Compound  Space group  Method  Mean nearest-neighbour (NN) distance of gold for a coordination number of 8 [Å]
orthorhombic In6Au2PtPd3  Immm, no. 71  DFT-PBEsol  2.880
orthorhombic Ga4Au3Ag3Ca2  Imm2, no. 44  DFT (r2SCAN)  2.813